First-principles data

Ca8Y (space group I4/mmm), neutral O interstitial, 27-atom cell by vdW-DF3-opt2 -> density of states within about 0.4 eV of the Fermi energy 1.308 states/eV per atom
rhombohedral Sr3Zn3SiGe2 (space group #155) by r²SCAN+D3(BJ) -> density of states within about 0.4 eV of the Fermi energy 0.302 states/eV per atom
orthorhombic YHfIr2 (space group #71) by r²SCAN -> density of states within about 0.4 eV of the Fermi energy 0.600 states/eV per atom
FeMoCo16 (space group C2/m) by BEEF-vdW (remark: doubtful) -> density of states within about 0.4 eV of the Fermi energy 1.188 states/eV per atom, electron spin polarization in an energy window around E_F -53.75 %, largest local spin magnetic moment μ_spin 2.609 μB
monoclinic Ca3Zn8In3 (space group #12) by HISS -> density of states within about 0.4 eV of the Fermi energy 0.295 states/eV per atom
rhombohedral Zr2Ti4NbN7 (space group #166) by HISS -> density of states within about 0.4 eV of the Fermi energy 0.315 states/eV per atom
tetragonal Ca2TiRh4As3 (space group #115), Pb_{As} (4-fold site), sublattice concentration 1/9 by rev-vdW-DF2 -> density of states within about 0.4 eV of the Fermi energy 0.648 states/eV per atom
tetragonal Ta2NbSb (space group #131), Ta_{Nb}[0], 32 atoms/cell by vdW-DF3-opt2 -> density of states within about 0.4 eV of the Fermi energy 0.583 states/eV per atom
trigonal Ba3La6CoCu2 (space group #162) by GGA-PBEsol -> density of states within about 0.4 eV of the Fermi energy 1.541 states/eV per atom, highest Γ-point phonon frequency of the simulation cell 145.6 cm⁻¹
orthorhombic Hf3Co2Ni2Si5 (space group #25), H_{i}[0], 24 atoms/cell by GGA-PBEsol -> density of states within about 0.4 eV of the Fermi energy 0.489 states/eV per atom
orthorhombic NbW2Mo3 (space group #65) by HSE06 -> density of states within about 0.4 eV of the Fermi energy 0.349 states/eV per atom
FeSn2 (space group I4/mcm), Rh substituting for Sn, 1 in 16 by HSE06 (remark: not the ground state) -> density of states within about 0.4 eV of the Fermi energy 0.327 states/eV per atom, electron spin polarization in an energy window around E_F -11.80 %, total spin magnetic moment of the cell 18.76 μB, largest local spin magnetic moment μ_spin 2.736 μB